crystal, space group, case, functional, HSE06 defect acceptor level above the VBM [eV], "HSE06 ionization energy of the deepest defect level, measured from the nearer band edge [eV]"
gallium oxide bromide (GaOBr), No. 29, N-for-O substitution (N_O), the study of a defect in HSE06 (on r2SCAN+rVV10's structures), 1.02, 1.02